DFT results

[r²SCAN] rhombohedral ordered Zn₀.₄Cd₀.₆S₀.₆Se₀.₄ (R3m): hole conductivity effective mass (directional harmonic mean) = 0.386 m_e
[r2SCAN+D3(BJ)] monoclinic C₆H₄BCl₃N₂Se (C2/m) (remark: doubtful): hole conductivity effective mass (directional harmonic mean) = 2.423 m_e